We ran AM05 on a neutral lanthanum-on-aluminum antisite (La_Al) (site 2 of 5) in La2AgAl7 in P-4m2, tetragonal (periodic cell with 40 atoms) and found that its density of states within about 0.4 eV of the Fermi energy is 0.426 states/eV per atom.
We ran HSE06 hybrid DFT on a neutral missing arsenic atom (v_As) in LaZrAs in P4/nmm, tetragonal (periodic cell with 24 atoms) and found that its density of states within about 0.4 eV of the Fermi energy is 0.702 states/eV per atom.
We ran r²SCAN+rVV10 on a zinc dopant on a gallium site (Zn_Ga) in Fe5Ga in C2/m, monoclinic (site fraction 1/4) and found that its density of states within about 0.4 eV of the Fermi energy is 0.538 states/eV per atom, its spin polarisation in the vicinity of the Fermi level is -38.14 %, its total spin magnetic moment of the cell is 52.34 μB and its maximum spin magnetic moment on a single atom is 2.832 μB.
When Ba2CuZn7 in P-4m2 is calculated with DFT-LDA, the density of states within about 0.4 eV of the Fermi energy is 0.586 states/eV per atom.
When a neutral missing zirconium atom (v_Zr) in Mg3Zr2Ga3 in Pmmm, orthorhombic (periodic cell with 32 atoms) is calculated with vdW-DF-C09, the density of states within about 0.4 eV of the Fermi energy is 0.370 states/eV per atom.
We ran rVV10 on Ru substituting for Pt in PtTe in R-3m (1 in 14) and found that its density of states within about 0.4 eV of the Fermi energy is 0.561 states/eV per atom.
When a manganese dopant on a tin site (Mn_Sn) in ScSnO2 in R-3m, rhombohedral (site fraction 1/7) is calculated with r2SCAN meta-GGA, the density of states within about 0.4 eV of the Fermi energy is 0.095 states/eV per atom, the spin polarisation in the vicinity of the Fermi level is 2.24 %, the total spin magnetic moment of the cell is 3.77 μB and the maximum spin magnetic moment on a single atom is 3.816 μB.
We ran r²SCAN+SOC on a gold dopant on a niobium site (Au_Nb) in Nb2GaC MAX phase (site fraction 1/16) and found that its density of states within about 0.4 eV of the Fermi energy is 0.394 states/eV per atom.
When 4Hb-TaSe2 is calculated with r²SCAN+SOC, the density of states within about 0.4 eV of the Fermi energy is 0.528 states/eV per atom.
We ran r2SCAN meta-GGA on LaYSc8Ni10 in I4/mmm, tetragonal and found that its density of states within about 0.4 eV of the Fermi energy is 0.654 states/eV per atom and its energy of mixing ΔE_mix (reference states: YSc4Ni5 and LaSc4Ni5, both in space group P4/mmm) is 8.106 meV per atom.
We ran r²SCAN+SOC on Pt substituting for Sn in IrSn2 in Fm-3m (1 in 16) and found that its density of states within about 0.4 eV of the Fermi energy is 0.436 states/eV per atom.
When a neutral missing silver atom (v_Ag) (site 2 of 5) in Ag12CuIn3 in P4/mmm, tetragonal (periodic cell with 32 atoms) is calculated with HISS, the density of states within about 0.4 eV of the Fermi energy is 0.265 states/eV per atom.
We ran GFN1-xTB (tight binding) on a neutral missing sulfur atom (v_S) (site 2 of 2) in Zr2S3 in C2/m, monoclinic (periodic cell with 30 atoms) and found that its density of states within about 0.4 eV of the Fermi energy is 2.367 states/eV per atom.
When Ba2AgIn7 in C222, orthorhombic is calculated with rMS-RPBEl, the density of states within about 0.4 eV of the Fermi energy is 0.373 states/eV per atom.
We ran DFT (PBEsol) on a neutral Sn interstitial in Nb4AgSnC2 in P-6m2 (32-atom cell) and found that its density of states within about 0.4 eV of the Fermi energy is 0.457 states/eV per atom.
We ran DFT (PBEsol) on a nickel dopant on a palladium site (Ni_Pd) in TiPd2 in I4/mmm, tetragonal (site fraction 1/18) and found that its density of states within about 0.4 eV of the Fermi energy is 0.666 states/eV per atom.